1. monoclinic hafnium oxide [P21/c], hafnium–oxygen divacancy, O site, CN = 3 (Hf), d_avg = 2.08 Å, M = 0 μB (q = -2), 1 μB (q = -3), metastable at q = -3: HSE06 hybrid DFT (remark: from an extrapolated curve; such barriers missed their lab check, and real ones can be far lower) Marcus barrier for electron capture in charge state -2 0.16 eV